Computed values

crystal & symmetry & system & method & remark & result \\
\hline
Cu & #225 & Ni_Cu + B_i defect complex, 108-site supercell, 3.13 Å apart, sharing 3 host neighbours, B beside 6 Cu & PBEsol on rescaled r2SCAN geometries & not checked against measurements; the lone B has another site of nearly the same energy; may not be converged with the k-mesh & binding energy of the complex (positive if association is favoured) -0.017 eV \\
Mo & #229 & F-N complex (off-center substitutional F at the Mo site, interstitial N), 108-site supercell, 2.66 Å apart, sharing no host neighbours, F beside 4 Mo, N beside 5 Mo & PBEsol on rescaled r2SCAN geometries & not checked against measurements; may include binding to the vacancy beside F; the interaction reaches far, so further shells and periodic images may matter & binding energy of the complex (positive if association is favoured) 0.718 eV \\
single Cd atom on suspended single-layer 1T-PtS₂ with one V_S in the top face & - & - & r2SCAN+rVV10 & this method missed its lab check & E_sheet + E_free atom − E_sheet+atom at the most stable site 1.22 eV; saddle-point energy for passing through, measured from the free-atom limit 0.98 eV; formation energy at the most stable site, referenced to bulk Cd 0.11 eV; ETS for penetration vs. bulk Cd 2.31 eV; relative energy of the deepest site (zero: adatom on pristine sheet) -0.91 eV; relative energy of the pass-through transition state (zero: adatom on pristine sheet) 1.29 eV \\
lone F atom on free-standing graphene missing two adjacent carbon atoms & - & - & RPBE-D3(0) on r2SCAN+rVV10 geometries & barely checked against measurements & atomic binding energy at the strongest binding site (free-atom reference, exothermic positive) 2.55 eV; E_ads(½ F₂) at the deepest site -1.57 eV; ΔE vs a pristine-sheet adatom (deepest site) -1.01 eV \\